HSE06 on r2SCAN geometries gives an O atom (bonded to 1 In, 1 Ga and 1 Zn at 1.84 to 2.08 Å) in a-InGaZnO4 cooled at a rate of 270 × 10¹² K/s (melt-quench model no. 8, without defects) (remark: such values missed their lab check; a learned potential made the glass) a C_Q (e²qQ/h) of ¹⁷O of 4.49 MHz.